Crystal  Space group  Case  Theory  Remark  Result
orthorhombic Y₃ONTe₂  Pnma  -  DFT (r2SCAN)  without LO-TO splitting  top zone-centre optical mode 624 cm⁻¹
KLi6IrO6  R-3m  -  hybrid DFT (HSE06)  -  clamped-ion dielectric permittivity ε(∞) 3.73; RI 1.93; linear birefringence 0.029; reflectance in the transparent region below the gap 0.101; electronic part of the polarisability (α_el) 15.5 Å³ per formula unit
hexagonal CuY₃GeSe₇  P6₃  -  DFT (r2SCAN)  -  298 K rms displacement ⟨u_c²⟩^(1/2) of selenium atoms 0.103 angstrom; square root of the mean-square displacement (MSD) of Se along an axis normal to c at 298 K 0.093 angstrom
monoclinic Gd₂GeO₅  P2₁/c  -  DFT (r2SCAN)  -  frequency-pressure slope of the highest phonon mode 8.2 cm-1/GPa; Grüneisen parameter γ_i of the highest-wavenumber mode 1.00; incompressibility 102 GPa
tetragonal BiAl₂As  I-42d  T = 600 K  r2SCAN+rVV10  -  third-order force as a percentage of the second-order force for classical thermal displacements 24; % of heat-carrying phonon scattering from 4ph processes 18; percentage of lattice thermal conductivity from wave-like tunnelling 1
AlMo₂ScC₂ MAX phase  -  -  DFT (r2SCAN)  -  resistivity temperature coefficient α at 300 K 0.43 % per K; ρ(77 K) 9.3 uOhm cm; electrical resistivity ρ at 300 K of a 8 nm wire oriented along the most favourable of the three axes 98 uOhm cm; current-weighted electron mean free path at 300 K 2.9 nm; τ_Drude (300 K) 7.8 fs; κ_el at 300 K from the Wiedemann–Franz relation 8.9 W m-1 K-1
monoclinic CrSc₂MnO₆  P2₁/c  T = 600 K  r2SCAN+U  -  κ_L along a 4.2 W m-1 K-1; b-direction phonon thermal conductivity k_ph 5.1 W m-1 K-1; c-axis phonon thermal conductivity k_ph 3.1 W m-1 K-1
Cu2ZnSiTeS3  Cm  -  DFT (r2SCAN)  -  frequency of the strongest IR mode 443 cm⁻¹; integrated intensity of the strongest infrared absorption band 563 km/mol; ΣI_IR 2182 km/mol; max. polar LO freq. 501 cm⁻¹